| Crystal | Method | Magnetization M [μB/atom] |
|---|---|---|
| 3C-SrIrO3 | DFT (r2SCAN) | 0.20 |